PBE0-D3(BJ)//ωB97X-D3(BJ) run on gas-phase abstraction Mo(PhEt)2 + H → Mo(cyclo[C(CHCH3)CHCHCHCHCH])(PhEt) + H2, PhEt: ethylbenzene (remark: the same calculation in ωB97M-V missed its lab check on activation energies) finished: doublet TS enthalpy relative to isolated reactants (T = 298 K) = 8.8 kJ/mol
PBEsol ΔSCF on r2SCAN+rVV10 geometries run on gaseous (tert-butylimido)tris(ethylmethylamido)tantalum (Ta(NtBu)(NEtMe)3), C atom (bonded to 3 H and C; C-C 1.53 Å; one of 3 alike), molecule in isolation (remark: its lab check passed, but lacked some of these elements) finished: C 1s core-electron binding energy (CEBE) relative to vacuum after calibration to a single measured line = 289.74 eV, C 1s BE shift from C with 4 bonded H neighbors in CH₄ vapor = -1.10 eV
optB88-vdW//rev-vdW-DF2 run on nickel silicide (Ni₂Si) (space group Pnma), (111)-oriented surface, outer planes as cut: Si/Ni2/Si/Si at depths of 0.0/0.2/0.4/0.6 Å, axes: 5.0 × 3.7 × 7.0 Å (remark: not checked against measurements) finished: WF = 4.90 eV [observed: Ni2Si (Pnma): work function = 4.9 eV]
r2SCAN+rVV10 with its own Born charges and ε∞ run on rutile TiO2 with 2 Ga for Ti and 1 O vacancy in 8 formula units, lowest arrangement found, (110) film clamped to the lattice of MoO2, space group P1, the ideal rutile cell's axes a ≤ b, single domain at 0 K and fixed strain (remark: this method missed its lab check; for one orientation of the dopants; the cell is polar, so this may be a frozen ferroelectric's response; undoped rutile TiO2 comes out much too soft) finished: static εr (E ∥ a) = 39.7, total (electronic + ionic) dielectric constant along b = 41.3, static permittivity εc = 31.7
r2SCAN+rVV10 run on bare a-InGaZnO₄ surface, surface Zn atom (bonded to 3 O, and to As of the adsorbate; 1.6 Å below the adsorbate-free surface's top heavy atom) beside intact adsorbed AsH3, coverage = 0.86/nm2 (remark: one small patch, and a learned potential made the glass) finished: Zn-O bond length (min) = 1.90 Å, d_max(Zn–O) = 2.03 Å, Zn–As bond length to the adsorbate = 2.49 Å
r²SCAN run on Mo (space group Im3̄m), hop of a single Zn impurity into an adjacent Mo vacancy, d = 2.73 Å, Δ(x, y, z) = (0.5, 0.5, 0.5) in fractional coordinates (remark: not checked against measurements) finished: migration energy Em = 0.52 eV
r2SCAN+rVV10 run on hydroxylated m-ZrO₂(1̄11) surface (4.5 bridging OH/nm²), bis(cyclopentadienyl)dihydridomolybdenum adsorbed, slab cell with a surface area of 1.33 nm² (remark: includes a rearrangement of the surface) finished: shortest distance from the molecule's H to the surface's Zr = 2.31 Å, Q_Bader(adsorbate) = 0.05 e
r2SCAN on r2SCAN+rVV10 geometries run on CoSi₂(111) (bare, Si-Co-Si termination), reacted HfCl4 (split into Cl3Hf (on Co and Si) and Cl (on Co and Si)), coverage = 0.91/nm2 (remark: other products may be lower) finished: electron work function (EWF) with adsorbate = 5.29 eV
r2SCAN+rVV10 run on short-circuited CoSi₂/o-Hf₀.₅Zr₀.₅O₂/CoSi₂ heterostructure (polar Pca2_1 phase, Si-terminated electrodes, all layers (001)-oriented), 4 cation planes thick, ordered alloy, fluorite-type CoSi2 strained to fit the film, abrupt single-domain model, polarization counted from cubic fluorite, planes counted from the interface that the polarization points away from (remark: not checked against measurements; the electrode is strained by up to 5.1%) finished: plane-resolved DOS at E = EF in cation plane no. 1 = 0.052 per eV per cation, plane-resolved DOS at E = EF in cation plane no. 2 = 0.0062 per eV per cation, plane-resolved DOS at E = EF in cation plane no. 3 = 0.0051 per eV per cation, plane-resolved DOS at E = EF in cation plane no. 4 = 0.14 per eV per cation
r2SCAN ΔSCF run on amorphous indium gallium zinc oxide with an atomic ratio of In:Ga:Zn = 1:1:4, O atom (neighbours Zn at 2.02 Å (which has 5 O), Zn at 2.04 Å (4 O), In at 2.11 Å (4 O), Zn at 2.19 Å (6 O); 2.56 Å from the defect) at interstitial H (charge -1; as H on metal; nearest metals Zn at 1.7 Å, In at 1.8 Å, Zn at 2.6 Å, Ga at 3.2 Å and Zn at 3.2 Å) (remark: not checked against measurements; a learned potential made the glass; usually not the lowest form at this charge; without the cell's charged background, about 0.2 eV higher per unit of positive charge) finished: core-electron binding energy shift ΔCEBE of O 1s from the O mean in the defect-free film = -1.05 eV
ωB97M-V/SMD//B3LYP-D4 with no outer waters run on the aqueous conversion of [TaO(C2H4NO2)(OH)2(H2O)] (distorted octahedral, singlet, ligand bound by 1 amine N and 1 carboxyl O) to [Ta(C2H4NO2)(OH)4] (octahedral, singlet, ligand bound by 1 amine N and 1 carboxyl O), balanced by liquid water; ligand, in any protonation state: glycinate (remark: not checked against measurements) finished: standard Gibbs energy difference (products − reactants) at 25 °C = -7.8 kJ/mol
r2SCAN with HSE06 band edges run on B-Ta₂O₅, interstitial Ti atom (Tiᵢ) (remark: a lower state may be missing; less sure for a partly filled d or f shell; a charge may not be stable; the host's gap is unsure) finished: charge-state transition level (+3/+2) referenced to the VBM = 3.76 eV, charge-state transition level (+3/+2) under the CBM = 0.98 eV, charge-state transition level (+2/+1) referenced to the VBM = 3.98 eV, charge-state transition level (+2/+1) under the CBM = 0.76 eV, charge-state transition level (+1/0) referenced to the VBM = 4.19 eV, charge-state transition level (+1/0) under the CBM = 0.55 eV
RPBE ΔSCF on r2SCAN+rVV10 geometries run on bare C54-TiSi2(001), Cl atom (in Cl2Si2; bonded to Si; one of 2 alike) of reacted Si2Cl6 (split into Cl2Si2 (on Si and Ti), 3 × Cl (on Ti) and Cl (on Si and Ti)), coverage 0.64 per nm² (remark: not checked against measurements; the thin slab distorts; the surface is metastable, as it has a lower form; other products may be lower) finished: Cl 2p3/2 binding energy shift relative to Cl bonded to Si in gas-phase Si₂Cl₆ (work function of the adsorbate-free surface added) = -3.88 eV
r2SCAN + transition-state theory with a kT/h prefactor run on regular Si-O bond near the a-SiO₂/a-InGaZnO₄ interface, 0.1 Å into the amorphous InGaZnO4 from interface 2, total charge 0, reaction: Si-O + H2O → Si-OH + H-O (remark: one path at one site in one model; the products have a lower arrangement; not checked against measurements) finished: zero-point-corrected log10 of the reverse reaction rate in s⁻¹ at 125 °C = 1.0, zero-point-corrected log10 of the reverse reaction rate in s⁻¹ at 400 °C = 6.1
ωB97M-V/SMD//B3LYP-D4 run on Si(NH₂)₃-NHSi(OH)₃(aq), starting structure, before any attack on the bond at the dash finished: Wiberg bond order between the central Si and the leaving N = 0.74, intrinsic atomic orbital (IAO) charge on the Si center = 1.75 e, IAO charge on the leaving N = -1.22 e, ε_HOMO = -9.417 eV, LUMO level (possibly a diffuse orbital) = 0.609 eV
PBE0-D3(BJ)//ωB97X-D3(BJ) run on gas-phase dissociative ionization e⁻ + PdCl2(PMe3) → PdCl2 + PMe3⁺ + 2 e⁻ (remark: not checked against measurements) finished: 0 K thermochemical limit for the reaction = 10.65 eV
HSE06 run on yttrium aluminum garnet (Al₅Y₃O₁₂), W incorporated on the Y sublattice (WY) (remark: spin-orbit coupling matters here, and is left out; less sure for a partly filled d or f shell; the host's gap may be too narrow) finished: charge-state transition level (+3/+2) referenced to the VBM = 1.47 eV, charge-state transition level (+3/+2) under the CBM = 4.82 eV, charge-state transition level (+2/+1) referenced to the VBM = 2.98 eV, charge-state transition level (+2/+1) under the CBM = 3.32 eV, charge-state transition level (+1/0) referenced to the VBM = 4.69 eV, charge-state transition level (+1/0) under the CBM = 1.60 eV
PBE0-D3(BJ)/SMD//B3LYP-D4 run on the aqueous cleavage of the Si-O bond of Si(OH)3-OB(OH)3⁻ (a cluster model of borosilicate glass) by water, 3 further explicit waters, in pure water, associative path (remark: this method missed its lab check; the change with temperature is unreliable) finished: lg(k/s⁻¹) per bond from Eyring theory in pure H2O at 80 °C = -2.9, lg(k/s⁻¹) per bond from Eyring theory in pure H2O at 160 °C = -2.0
one-shot HSE06 on r2SCAN+rVV10 orbitals and geometries run on freestanding (011)-oriented Hf₀.₅Zr₀.₅O₂ thin film 8 cation layers thick, cut from the ferroelectric orthorhombic Pca2_1 phase, [001] polar axis, Hf and Zr on alternating atomic planes, NH₃ adsorbed on both surfaces at 3 per 37 Å² each (remark: not checked against measurements) finished: bulk energy of the parent phase with respect to monoclinic P21/c bulk = 66.1 meV per cation
B3LYP-D4/C-PCM run on first transition state in the aqueous cleavage of the Si-O bond of SiF3-OSi(OH)3 (a cluster model of SiO2) by water (helped by ethylenediamine), 3 further explicit waters, etchant at 1 mol/L, associative path; at this point: Si-O forms finished: Si(central)–O(leaving) bond length = 1.579 Å, magnitude of the unstable-mode frequency = 52 cm^-1, interatomic distance r(Si-O) for the developing bond = 2.607 Å, angle between the incoming and leaving groups at the reaction center = 79 deg
r2SCAN+rVV10 run on polar Pca2₁ orthorhombic Hf₀.₅Zr₀.₅O₂, (111) film with εxx = εyy = -3% in the film plane, one quasirandom Hf₁₆Zr₁₆O₆₄ supercell, monodomain, index 1 for the long axis, index 3 for the polarization direction relative to fluorite (remark: not checked against measurements) finished: elastic modulus C44 = 97 GPa, elastic modulus C55 = 107 GPa, elastic modulus C66 = 147 GPa
HISS run on V_O defect in the interface region of a-Al₂O₃ on a-InGaZn₄O₇, site with 1 Ga, 1 In and 1 Zn neighbors in amorphous InGaZn₄O₇, 6.7 Å away from interface 2 (remark: one site in one model; the glass itself may hold the carrier; not converged with the cell's size; a lower structure may be missing; the same calculation in HSE06 missed its lab check) finished: defect level (+2/0) above EV of a-InGaZn₄O₇ = 2.43 eV
r2SCAN + a Boltzmann size-effect model run on B2 AgLi, single-crystalline, (001) top surface, I ∥ [100], specularity parameter p = 0 at all surfaces (remark: not checked against measurements; its bulk resistivity comes from a calculation that missed its lab check) finished: electrical resistivity at T = 295 K for a square cross-section interconnect line with 5 nm width = 21.7 uOhm cm, electrical resistivity at T = 295 K for a square cross-section interconnect line with 10 nm width = 14.5 uOhm cm, electrical resistivity at T = 295 K for a square cross-section interconnect line with 20 nm width = 11.0 uOhm cm
rev-vdW-DF2 run on single rhodium adatom on suspended monolayer TaS₂ (1H polytype) without defects (remark: not checked against measurements; a trap on the path costs more to leave) finished: ΔE‡ for passage through the sheet, relative to the landing site = 2.28 eV